Ni3TiS5 (space group P-3m1) was studied in DFT (PBE), where its computed bandgap energy equals 0.00 eV.
Within DFT (PBE), AcPdBiTe (space group P4/nmm) is found to have a computed bandgap energy of 0.00 eV.
LaLuSe2S (space group P21/m) was studied in r2SCAN meta-GGA, where its computed bandgap energy equals 1.66 eV.
Within DD-RSH-CAM with spin-orbit coupling, BaZnBr4 (space group I41/a) is found to have a computed bandgap energy of 6.33 eV.